NiTiGe, (110)-oriented slab, ~8 Å thick, indexed on the ordered crystal's axes, outermost Ge replaced by Si / HSE06 / electron affinity: 3.71 eV
tetragonal BiMgCa(100) surface [I4/mmm], slab thickness = 4.5 Å / PBEsol / electron affinity: 3.36 eV
rhombohedral RbBrF2(11-20) surface [R-3m], slab thickness = 6.8 Å / optB88-vdW / electron affinity: 2.96 eV
orthorhombic RbI3(001) surface [Pnma], slab thickness = 14.7 Å / LDA / electron affinity: 4.31 eV
trigonal ordered In0.75Ga0.25As(11-20) surface [P3m1], slab thickness = 6.3 Å / HSE06 / electron affinity: 4.04 eV
RbNa4I5 [C2/m], (110) surface, 8.8 Å film / r2SCAN / electron affinity: 1.99 eV
triclinic CdRbGeAs2(110) surface [P-1], slab thickness = 12.5 Å / PBEsol / electron affinity: 2.87 eV
YScInN3 [Pmmn], (010) surface, 9.4 Å film / HSE06 / electron affinity: 2.00 eV
Sn2PtSe6 [P-31m], sheet, 1 layer / HSE06 / electron affinity: 4.44 eV
matlockite-type BaFI(100) surface [P4/nmm], slab thickness = 11.5 Å / AM05 / electron affinity: 0.72 eV
rhombohedral Pb4MgS2Se3(11-20) surface [R3m], slab thickness = 6.2 Å / TASK (remark: doubtful: the cells may differ in a second way, such as a distortion that only some of them made, so their differences needn't come from the stated change) / electron affinity: 3.17 eV
MoGe2O6 [C2/c], (001) surface, 5.3 Å film / r2SCAN / electron affinity: 4.48 eV